{"compound": "Al₃PSb₂", "space_group": "Cm", "system": "Ge on the P site (GeP), 1 in 5", "method": "GGA-PBEsol", "remark": "doubtful", "substitution energy E_sub [eV]": 1.52}
{"compound": "WMoTe4", "space_group": "Pmn21", "system": "sheet, 4 layers", "method": "r2SCAN+SOC", "DOS near EF (about ±0.2 eV) [states/eV per atom]": 0.202}
{"compound": "TaNbCo4", "space_group": "F-43m", "system": "neutral Ta-on-Co antisite, 24-atom cell, from the pure elements", "method": "GGA-PBEsol", "energy of formation [eV]": 0.74}
{"compound": "B₂FeNi", "space_group": "Amm2", "system": "(010) slab, 8.6 Å film", "method": "GGA-PBEsol", "net spin moment [μB per atom]": 0.27}